## tetragonal Zr3CuZn2 (space group P4/mmm, no. 123)
MACE-MPA-0 (machine-learned potential) results
bulk modulus: 103 GPa

## tetragonal La2RhAuC (space group P4/mmm, no. 123)
HSE06 results
bulk modulus: 101 GPa

## RbZnP (space group P4/nmm)
PET-OMat-S (machine-learned potential) results
bulk modulus: 24 GPa

## monoclinic Ir4Ga4AlB (space group C2/m, no. 12)
GGA-PBEsol results
bulk modulus: 187 GPa

## AgAlGeSe4 (space group I-4)
PET-OMat-S (machine-learned potential) results
bulk modulus: 29 GPa

## cubic In4LaY (space group F-43m, no. 216)
GGA-PBEsol results
bulk modulus: 65 GPa

## trigonal SrMgZn2Ge2 (space group P-3m1, no. 164)
PET-OMAD-S (machine-learned potential) results
bulk modulus: 55 GPa

## monoclinic LaIn2BiTe4 (space group P2/m, no. 10)
SevenNet-l3i5 (machine-learned potential) results
bulk modulus: 21 GPa

## TaAuZn4 (space group P6/mmm)
GGA-PBEsol results
bulk modulus: 138 GPa

## TiMo2Al (space group F-43m)
EAM (force field) results
bulk modulus: 137 GPa

## Sc2AsSe (space group P63/mmc)
PET-OMat-S (machine-learned potential) results
bulk modulus: 79 GPa

## Mg6TiO8 (space group Fm-3m)
rigid-ion Morse (force field) results
bulk modulus: 141 GPa

## hexagonal NbCoAg (space group P63/mmc, no. 194)
GGA-PBEsol results
bulk modulus: 185 GPa

## monoclinic Cs3Rb3Au4I2 (space group C2/m, no. 12)
MACE-MPA-0 (machine-learned potential) results
bulk modulus: 9 GPa

## orthorhombic BeCdSn2Sb2As2 (space group Fmm2, no. 42)
MACE-MPA-0 (machine-learned potential) results
bulk modulus: 50 GPa

## tetragonal CuNi4Al5 (space group P4/mmm, no. 123)
PET-OMat-S (machine-learned potential) results
bulk modulus: 148 GPa